Crystal	Symmetry	System	Method	Remark	Result	measured
MnCo2Sn	Fm-3m	+3% uniaxial strain along [110]	r2SCAN	-	near-Fermi-level density of states (DOS, window half-width ≈ 0.2 eV) 0.477 states/eV per atom; average vF 4.550 10⁵ m/s; spin polarization near EF 8.02 %; highest spin moment of any atom 3.490 μB; E_strained − E_unstrained 8.563 meV per atom; uniaxial stress (+ tensile, − compressive) 6.951 GPa	unstrained MnCo2Sn (L2_1, Fm-3m): ordered moment 3.6 μB (for Mn)
Fe3GaAl2	P4/mmm	-	PBEsol	-	near-Fermi-level density of states (DOS, window half-width ≈ 0.2 eV) 1.086 states/eV per atom; spin polarization near EF -70.93 %; highest spin moment of any atom 0.789 μB	-
TaIrPtNi	I-4m2	-	HSE06	-	near-Fermi-level density of states (DOS, window half-width ≈ 0.2 eV) 0.430 states/eV per atom; average vF 5.225 10⁵ m/s	-
Cu7Si	Fm-3m	uniaxially strained by +1% along [110]	LDA	-	near-Fermi-level density of states (DOS, window half-width ≈ 0.2 eV) 0.265 states/eV per atom; E_strained − E_unstrained 0.645 meV per atom; uniaxial stress (+ tensile, − compressive) 1.803 GPa	-
TiTaSnSe6	P3m1	in the unit cell of HfTaSnSe6	LDA	-	near-Fermi-level density of states (DOS, window half-width ≈ 0.2 eV) 0.387 states/eV per atom	-
Mn4Pd3Pt	P4/mmm	-	r2SCAN	not the ground state	near-Fermi-level density of states (DOS, window half-width ≈ 0.2 eV) 0.257 states/eV per atom; highest spin moment of any atom 4.239 μB	-
Zr4B2SnGe	P-6m2	-	PBEsol	-	near-Fermi-level density of states (DOS, window half-width ≈ 0.2 eV) 0.332 states/eV per atom; Voigt–Reuss–Hill shear modulus 82.23 GPa; polycrystalline Young's modulus (Hill) 202.0 GPa; c11 228.2 GPa; c12 68.47 GPa; c13 74.02 GPa	-
TiRu3C	Pm-3m	-	LAK	-	near-Fermi-level density of states (DOS, window half-width ≈ 0.2 eV) 0.270 states/eV per atom	-
Mn2CoGe	F-43m	-1% biaxial strain in the (001) plane	r2SCAN	doubtful: the run may have ended in a false, metastable or unconverged electronic or spin state	near-Fermi-level density of states (DOS, window half-width ≈ 0.2 eV) 0.448 states/eV per atom; average vF 4.293 10⁵ m/s; spin polarization near EF -16.95 %; highest spin moment of any atom 3.839 μB; E_strained − E_unstrained 0.045 meV per atom; average in-plane normal stress (+ tensile, − compressive) 0.013 GPa	-
TaMoS3Te	P3m1	-	HSE06+D3(BJ)	-	near-Fermi-level density of states (DOS, window half-width ≈ 0.2 eV) 0.346 states/eV per atom; Voigt–Reuss–Hill shear modulus 43.41 GPa; polycrystalline Young's modulus (Hill) 107.9 GPa; c11 219.6 GPa; c12 55.33 GPa; c13 13.19 GPa	-
ZrNb4	R-3m	-	r2SCAN	-	near-Fermi-level density of states (DOS, window half-width ≈ 0.2 eV) 1.416 states/eV per atom	-
V2B3	Cmcm	ε = +3% along [100], all other strain components zero	r²SCAN+rVV10	-	near-Fermi-level density of states (DOS, window half-width ≈ 0.2 eV) 0.400 states/eV per atom; E_strained − E_unstrained 11.41 meV per atom; uniaxial stress (+ tensile, − compressive) 14.34 GPa	-
RhCu2In	P4/mmm	-	LDA	-	near-Fermi-level density of states (DOS, window half-width ≈ 0.2 eV) 0.239 states/eV per atom; average vF 6.670 10⁵ m/s	-
β-MoB	-	-	PBEsol	-	near-Fermi-level density of states (DOS, window half-width ≈ 0.2 eV) 0.446 states/eV per atom; average vF 5.904 10⁵ m/s	-
HfPdSi	C2/m	-	PBEsol	-	near-Fermi-level density of states (DOS, window half-width ≈ 0.2 eV) 0.382 states/eV per atom; Voigt–Reuss–Hill shear modulus 86.74 GPa; polycrystalline Young's modulus (Hill) 224.7 GPa; energy relative to the Pnma phase 92.26 meV per atom; isotropic Poisson ratio (VRH) 0.295; longitudinal acoustic velocity (polycrystalline average) 5.224 km/s	-
L12 TiCo3	Pm-3m	biaxially strained by -3.6% in the (111) plane	r²SCAN+rVV10	doubtful	near-Fermi-level density of states (DOS, window half-width ≈ 0.2 eV) 0.811 states/eV per atom; average vF 2.909 10⁵ m/s; spin polarization near EF -91.13 %; highest spin moment of any atom 1.212 μB	-
TaVGe	P4/nmm	-	HSE12s	-	near-Fermi-level density of states (DOS, window half-width ≈ 0.2 eV) 0.429 states/eV per atom	-
ScSe	P-6m2	-	LDA (VWN)	-	near-Fermi-level density of states (DOS, window half-width ≈ 0.2 eV) 1.433 states/eV per atom; average vF 2.180 10⁵ m/s; free-carrier plasma energy averaged over all directions 3.616 eV; intraband plasma energy for polarisation parallel to the basal plane 3.772 eV; ωp ∥ c 3.281 eV; orientation-averaged ρλ product 10.42 10⁻¹⁶ Ω m²	-
B33 ZrPd	-	-	r²SCAN+rVV10	-	near-Fermi-level density of states (DOS, window half-width ≈ 0.2 eV) 0.552 states/eV per atom; average vF 3.392 10⁵ m/s	-
Zr2C	P-3m1	-	LAK	-	near-Fermi-level density of states (DOS, window half-width ≈ 0.2 eV) 0.574 states/eV per atom; average vF 3.431 10⁵ m/s	-
TaNi6Cu	P-6m2	-	WC	-	near-Fermi-level density of states (DOS, window half-width ≈ 0.2 eV) 0.983 states/eV per atom	-
Ca2ZnGa	Fm-3m	-	PBEsol+D3	-	near-Fermi-level density of states (DOS, window half-width ≈ 0.2 eV) 0.552 states/eV per atom; average vF 6.755 10⁵ m/s	-
Sc2HfN2	Immm	-	HISS	-	near-Fermi-level density of states (DOS, window half-width ≈ 0.2 eV) 0.384 states/eV per atom	-
Hf2CrAuC	P4/mmm	external pressure of 4 GPa	r²SCAN+SOC	-	near-Fermi-level density of states (DOS, window half-width ≈ 0.2 eV) 0.557 states/eV per atom	-